Relaxed structures from a DFT study of Zn(C2H5)2 adsorbed on Ru(0001) precovered with 15.7 Zn per nm²

They can include metastable forms and reference structures, such as a clean host or a free molecule. Learned potentials proposed many of the starting structures, and made any amorphous part.

A slab (C4H10Ru64Zn17), relaxed in rev-vdW-DF2 with the first 32 atoms held:
95
Lattice="10.8425 0 0 -5.4212 9.3898 0 0 0 27.5" pbc="T T F"
Ru 0 1.565 6
Ru 2.711 1.565 6
Ru 5.421 1.565 6
Ru 8.132 1.565 6
Ru -1.355 3.912 6
Ru 1.355 3.912 6
Ru 4.066 3.912 6
Ru 6.777 3.912 6
Ru -2.711 6.26 6
Ru 0 6.26 6
Ru 2.711 6.26 6
Ru 5.421 6.26 6
Ru -4.066 8.607 6
Ru -1.355 8.607 6
Ru 1.355 8.607 6
Ru 4.066 8.607 6
Ru 1.355 0.783 8.138
Ru 4.066 0.783 8.138
Ru 6.777 0.783 8.138
Ru 9.487 0.783 8.138
Ru 0 3.13 8.138
Ru 2.711 3.13 8.138
Ru 5.421 3.13 8.138
Ru 8.132 3.13 8.138
Ru -1.355 5.477 8.138
Ru 1.355 5.477 8.138
Ru 4.066 5.477 8.138
Ru 6.777 5.477 8.138
Ru -2.711 7.825 8.138
Ru 0 7.825 8.138
Ru 2.711 7.825 8.138
Ru 5.421 7.825 8.138
Ru 0.009 1.561 10.263
Ru 2.719 1.561 10.259
Ru 5.429 1.56 10.26
Ru 8.14 1.561 10.255
Ru -1.346 3.907 10.257
Ru 1.364 3.908 10.259
Ru 4.073 3.908 10.257
Ru 6.783 3.907 10.257
Ru -2.701 6.256 10.262
Ru 0.008 6.254 10.257
Ru 2.718 6.255 10.261
Ru 5.428 6.254 10.257
Ru -4.058 8.605 10.256
Ru -1.348 8.604 10.257
Ru 1.364 8.604 10.253
Ru 4.074 8.603 10.256
Ru 0.01 7.824 12.344
Ru 1.365 0.78 12.36
Ru 4.069 0.781 12.368
Ru 6.788 0.776 12.351
Ru 9.493 0.779 12.353
Ru 0.01 3.128 12.362
Ru 2.715 3.125 12.355
Ru 5.428 3.129 12.354
Ru 8.135 3.124 12.351
Ru -1.352 5.474 12.353
Ru 1.362 5.47 12.366
Ru 4.074 5.472 12.354
Ru 6.783 5.473 12.355
Ru -2.705 7.818 12.352
Ru 2.717 7.827 12.352
Ru 5.426 7.819 12.352
Zn -0.005 1.56 14.547
Zn 5.447 1.563 14.535
Zn -1.375 3.911 14.536
Zn 4.079 3.915 14.545
Zn -0.007 6.279 14.534
Zn 2.724 6.276 14.537
Zn -4.071 8.588 14.538
Zn -1.341 8.586 14.534
Zn 2.718 1.551 14.569
Zn 8.139 1.563 14.552
Zn 1.353 3.925 14.569
Zn 6.777 3.91 14.554
Zn -2.71 6.257 14.555
Zn 5.423 6.256 14.552
Zn 1.359 8.607 14.551
Zn 4.071 8.609 14.55
Zn 2.077 2.765 16.862
H 3.688 0.629 17.095
H 0.43 4.87 17.098
H 2.761 5.882 17.339
H -4.09 9.065 17.367
C 2.925 1.141 17.698
C 1.21 4.378 17.697
C 1.867 0.163 18.201
C 2.252 5.383 18.182
H 3.461 1.617 18.541
H 0.691 3.9 18.55
H 1.105 0.656 18.826
H 3.037 4.909 18.794
H 1.798 6.181 18.795
H -3.109 8.743 18.806

A slab (C4H10Ru64Zn17), relaxed in rev-vdW-DF2 with the first 32 atoms held:
95
Lattice="10.8425 0 0 -5.4212 9.3898 0 0 0 27.5" pbc="T T F"
Ru 0 1.565 6
Ru 2.711 1.565 6
Ru 5.421 1.565 6
Ru 8.132 1.565 6
Ru -1.355 3.912 6
Ru 1.355 3.912 6
Ru 4.066 3.912 6
Ru 6.777 3.912 6
Ru -2.711 6.26 6
Ru 0 6.26 6
Ru 2.711 6.26 6
Ru 5.421 6.26 6
Ru -4.066 8.607 6
Ru -1.355 8.607 6
Ru 1.355 8.607 6
Ru 4.066 8.607 6
Ru 1.355 0.783 8.138
Ru 4.066 0.783 8.138
Ru 6.777 0.783 8.138
Ru 9.487 0.783 8.138
Ru 0 3.13 8.138
Ru 2.711 3.13 8.138
Ru 5.421 3.13 8.138
Ru 8.132 3.13 8.138
Ru -1.355 5.477 8.138
Ru 1.355 5.477 8.138
Ru 4.066 5.477 8.138
Ru 6.777 5.477 8.138
Ru -2.711 7.825 8.138
Ru 0 7.825 8.138
Ru 2.711 7.825 8.138
Ru 5.421 7.825 8.138
Ru 0.008 1.56 10.257
Ru 2.719 1.56 10.259
Ru 5.429 1.56 10.258
Ru 8.139 1.561 10.259
Ru -1.347 3.908 10.257
Ru 1.363 3.908 10.257
Ru 4.074 3.908 10.257
Ru 6.785 3.908 10.258
Ru -2.703 6.255 10.258
Ru 0.007 6.256 10.259
Ru 2.719 6.255 10.257
Ru 5.429 6.255 10.259
Ru -4.058 8.603 10.257
Ru -1.347 8.603 10.258
Ru 1.363 8.602 10.257
Ru 4.074 8.603 10.257
Ru 1.36 0.777 12.355
Ru 4.072 0.778 12.359
Ru 6.784 0.779 12.355
Ru 9.493 0.779 12.356
Ru 0.007 3.126 12.355
Ru 2.717 3.128 12.356
Ru 5.427 3.126 12.352
Ru 8.139 3.125 12.355
Ru -1.349 5.474 12.357
Ru 1.362 5.473 12.355
Ru 4.07 5.473 12.356
Ru 6.784 5.474 12.359
Ru -2.705 7.822 12.351
Ru 0.006 7.821 12.357
Ru 2.718 7.821 12.355
Ru 5.428 7.823 12.355
Zn 2.709 1.566 14.544
Zn 5.427 1.568 14.545
Zn -1.349 3.908 14.547
Zn 6.777 3.905 14.544
Zn 5.419 6.261 14.543
Zn -1.357 8.599 14.548
Zn 1.363 8.604 14.547
Zn 0.001 1.563 14.552
Zn 8.134 1.563 14.554
Zn 1.357 3.913 14.552
Zn 4.069 3.91 14.551
Zn -2.704 6.266 14.55
Zn 0.006 6.256 14.552
Zn 2.71 6.258 14.552
Zn -4.065 8.606 14.552
Zn 4.068 8.607 14.552
H 7.854 5.115 17.245
H -0.538 9.282 17.238
H 2.672 1.195 17.341
H 5.643 6.42 17.324
Zn -2.239 7.479 17.874
C -3.229 5.799 18.078
C -1.247 9.159 18.076
C 3.306 1.022 18.23
C 6.094 5.955 18.219
H 3.912 1.935 18.368
H 5.587 4.984 18.359
H -2.814 5.319 18.983
H -0.616 9.024 18.974
H 2.624 0.95 19.092
H 5.821 6.592 19.075

A slab (C4H10Ru64Zn17), relaxed in rev-vdW-DF2 with the first 32 atoms held:
95
Lattice="10.8425 0 0 -5.4212 9.3898 0 0 0 27.5" pbc="T T F"
Ru 0 1.565 6
Ru 2.711 1.565 6
Ru 5.421 1.565 6
Ru 8.132 1.565 6
Ru -1.355 3.912 6
Ru 1.355 3.912 6
Ru 4.066 3.912 6
Ru 6.777 3.912 6
Ru -2.711 6.26 6
Ru 0 6.26 6
Ru 2.711 6.26 6
Ru 5.421 6.26 6
Ru -4.066 8.607 6
Ru -1.355 8.607 6
Ru 1.355 8.607 6
Ru 4.066 8.607 6
Ru 1.355 0.783 8.138
Ru 4.066 0.783 8.138
Ru 6.777 0.783 8.138
Ru 9.487 0.783 8.138
Ru 0 3.13 8.138
Ru 2.711 3.13 8.138
Ru 5.421 3.13 8.138
Ru 8.132 3.13 8.138
Ru -1.355 5.477 8.138
Ru 1.355 5.477 8.138
Ru 4.066 5.477 8.138
Ru 6.777 5.477 8.138
Ru -2.711 7.825 8.138
Ru 0 7.825 8.138
Ru 2.711 7.825 8.138
Ru 5.421 7.825 8.138
Ru 0.007 1.561 10.261
Ru 2.719 1.561 10.257
Ru 5.429 1.561 10.26
Ru 8.14 1.559 10.253
Ru -1.346 3.908 10.257
Ru 1.363 3.908 10.259
Ru 4.074 3.908 10.259
Ru 6.783 3.908 10.257
Ru -2.702 6.254 10.262
Ru 0.01 6.255 10.257
Ru 2.719 6.254 10.262
Ru 5.427 6.255 10.256
Ru -4.058 8.604 10.257
Ru -1.347 8.604 10.257
Ru 1.363 8.603 10.255
Ru 4.074 8.603 10.255
Ru 8.138 3.122 12.344
Ru 1.364 0.779 12.354
Ru 4.071 0.777 12.354
Ru 6.787 0.776 12.351
Ru 9.489 0.776 12.352
Ru 0.01 3.128 12.366
Ru 2.717 3.129 12.355
Ru 5.425 3.128 12.367
Ru -1.351 5.476 12.353
Ru 1.362 5.47 12.362
Ru 4.073 5.471 12.36
Ru 6.785 5.476 12.352
Ru -2.704 7.822 12.355
Ru 0.006 7.826 12.351
Ru 2.717 7.822 12.353
Ru 5.429 7.824 12.351
Zn -0.007 1.546 14.537
Zn 5.435 1.544 14.536
Zn 2.715 1.553 14.546
Zn -1.375 3.909 14.534
Zn 6.802 3.911 14.534
Zn -0.009 6.279 14.535
Zn 2.713 6.267 14.546
Zn 5.435 6.275 14.537
Zn 4.067 8.602 14.55
Zn 8.135 1.562 14.551
Zn 1.344 3.909 14.569
Zn 4.083 3.913 14.568
Zn -2.708 6.262 14.556
Zn -4.061 8.608 14.552
Zn -1.353 8.608 14.554
Zn 1.361 8.603 14.552
Zn 2.714 3.877 16.86
H 5.367 3.551 17.101
H 0.063 4.243 17.088
H 0.369 1.721 17.35
H 5.018 6.069 17.36
C 0.881 3.824 17.691
C 4.541 3.959 17.701
C 0.54 2.421 18.188
C 4.859 5.367 18.197
H 4.396 3.261 18.548
H 1.032 4.52 18.537
H 1.344 1.989 18.804
H -0.38 2.414 18.797
H 5.78 5.388 18.806
H 4.049 5.785 18.816

A slab (C4H10Ru64Zn17), relaxed in rev-vdW-DF2 with the first 32 atoms held:
95
Lattice="10.8425 0 0 -5.4212 9.3898 0 0 0 27.5" pbc="T T F"
Ru 0 1.565 6
Ru 2.711 1.565 6
Ru 5.421 1.565 6
Ru 8.132 1.565 6
Ru -1.355 3.912 6
Ru 1.355 3.912 6
Ru 4.066 3.912 6
Ru 6.777 3.912 6
Ru -2.711 6.26 6
Ru 0 6.26 6
Ru 2.711 6.26 6
Ru 5.421 6.26 6
Ru -4.066 8.607 6
Ru -1.355 8.607 6
Ru 1.355 8.607 6
Ru 4.066 8.607 6
Ru 1.355 0.783 8.138
Ru 4.066 0.783 8.138
Ru 6.777 0.783 8.138
Ru 9.487 0.783 8.138
Ru 0 3.13 8.138
Ru 2.711 3.13 8.138
Ru 5.421 3.13 8.138
Ru 8.132 3.13 8.138
Ru -1.355 5.477 8.138
Ru 1.355 5.477 8.138
Ru 4.066 5.477 8.138
Ru 6.777 5.477 8.138
Ru -2.711 7.825 8.138
Ru 0 7.825 8.138
Ru 2.711 7.825 8.138
Ru 5.421 7.825 8.138
Ru 0.008 1.561 10.258
Ru 2.719 1.56 10.257
Ru 5.429 1.56 10.257
Ru 8.14 1.56 10.257
Ru -1.347 3.907 10.258
Ru 1.363 3.908 10.259
Ru 4.074 3.908 10.258
Ru 6.785 3.908 10.259
Ru -2.703 6.255 10.258
Ru 0.008 6.255 10.257
Ru 2.719 6.255 10.257
Ru 5.429 6.256 10.257
Ru -4.058 8.603 10.258
Ru -1.348 8.602 10.259
Ru 1.363 8.603 10.257
Ru 4.074 8.603 10.26
Ru 1.363 0.78 12.352
Ru 4.072 0.78 12.355
Ru 6.782 0.778 12.355
Ru 9.494 0.779 12.356
Ru 0.006 3.124 12.36
Ru 2.718 3.125 12.355
Ru 5.428 3.126 12.356
Ru 8.137 3.126 12.355
Ru -1.348 5.475 12.352
Ru 1.361 5.476 12.355
Ru 4.072 5.473 12.354
Ru 6.783 5.473 12.355
Ru -2.705 7.822 12.359
Ru 0.007 7.821 12.355
Ru 2.716 7.821 12.355
Ru 5.427 7.822 12.357
Zn 8.128 1.562 14.546
Zn -1.357 3.917 14.544
Zn 1.361 3.914 14.543
Zn -2.706 6.255 14.547
Zn 2.712 6.26 14.55
Zn 5.421 6.254 14.542
Zn -4.067 8.614 14.548
Zn -1.348 8.607 14.547
Zn 0.007 1.554 14.552
Zn 2.716 1.565 14.551
Zn 5.423 1.564 14.553
Zn 4.069 3.91 14.55
Zn 6.779 3.911 14.554
Zn 0.001 6.259 14.552
Zn 1.358 8.605 14.553
Zn 4.063 8.607 14.55
H -0.884 2.532 17.219
H -3.444 7.837 17.227
H 1.491 3.497 17.344
H 5.027 6.864 17.358
Zn 0.545 0.489 17.832
C -0.203 2.291 18.053
C -4.125 8.08 18.06
C 0.841 3.399 18.231
C 5.678 6.968 18.244
H 0.374 4.386 18.392
H 6.149 5.984 18.409
H -0.847 2.23 18.95
H -3.48 8.146 18.956
H 1.504 3.208 19.088
H 5.014 7.16 19.101

A slab (C4H10Ru64Zn17), relaxed in rev-vdW-DF2 with the first 32 atoms held:
95
Lattice="10.8425 0 0 -5.4212 9.3898 0 0 0 27.5" pbc="T T F"
Ru 0 1.565 6
Ru 2.711 1.565 6
Ru 5.421 1.565 6
Ru 8.132 1.565 6
Ru -1.355 3.912 6
Ru 1.355 3.912 6
Ru 4.066 3.912 6
Ru 6.777 3.912 6
Ru -2.711 6.26 6
Ru 0 6.26 6
Ru 2.711 6.26 6
Ru 5.421 6.26 6
Ru -4.066 8.607 6
Ru -1.355 8.607 6
Ru 1.355 8.607 6
Ru 4.066 8.607 6
Ru 1.355 0.783 8.138
Ru 4.066 0.783 8.138
Ru 6.777 0.783 8.138
Ru 9.487 0.783 8.138
Ru 0 3.13 8.138
Ru 2.711 3.13 8.138
Ru 5.421 3.13 8.138
Ru 8.132 3.13 8.138
Ru -1.355 5.477 8.138
Ru 1.355 5.477 8.138
Ru 4.066 5.477 8.138
Ru 6.777 5.477 8.138
Ru -2.711 7.825 8.138
Ru 0 7.825 8.138
Ru 2.711 7.825 8.138
Ru 5.421 7.825 8.138
Ru 0.007 1.56 10.261
Ru 2.717 1.559 10.257
Ru 5.431 1.561 10.262
Ru 8.14 1.559 10.257
Ru -1.347 3.909 10.253
Ru 1.363 3.908 10.255
Ru 4.074 3.91 10.256
Ru 6.784 3.909 10.257
Ru -2.703 6.255 10.261
Ru 0.008 6.255 10.255
Ru 2.72 6.256 10.263
Ru 5.429 6.256 10.259
Ru -4.059 8.602 10.257
Ru -1.349 8.602 10.257
Ru 1.364 8.602 10.257
Ru 4.074 8.603 10.259
Ru 8.142 3.129 12.344
Ru 1.363 0.776 12.354
Ru 4.072 0.778 12.355
Ru 6.78 0.779 12.353
Ru 9.493 0.775 12.366
Ru 0.006 3.131 12.352
Ru 2.715 3.124 12.351
Ru 5.427 3.123 12.352
Ru -1.345 5.471 12.352
Ru 1.36 5.473 12.353
Ru 4.075 5.475 12.36
Ru 6.779 5.475 12.368
Ru -2.704 7.823 12.355
Ru 0.002 7.819 12.351
Ru 2.72 7.823 12.362
Ru 5.425 7.82 12.355
Zn 0.012 1.58 14.538
Zn 8.124 1.584 14.534
Zn 1.359 3.914 14.55
Zn 4.059 3.892 14.536
Zn 6.79 3.892 14.535
Zn -2.687 6.258 14.537
Zn 2.704 6.254 14.545
Zn -4.055 8.609 14.547
Zn 1.333 8.605 14.535
Zn 2.711 1.56 14.552
Zn 5.421 1.562 14.556
Zn -1.352 3.912 14.551
Zn 5.428 6.246 14.569
Zn 0.006 6.257 14.552
Zn -1.356 8.605 14.554
Zn 4.063 8.619 14.569
Zn 4.747 7.44 16.863
H 8.527 0.163 17.083
H 6.336 5.29 17.104
H 3.967 4.36 17.349
H 0.018 1.164 17.353
C 5.573 5.808 17.702
C 3.876 9.056 17.69
C 10.338 0.666 18.189
C 4.499 4.838 18.191
H 3.345 8.578 18.535
H 6.106 6.273 18.552
H 0.27 0.188 18.811
H 9.879 1.466 18.797
H 4.929 4.022 18.797
H 3.736 5.337 18.809
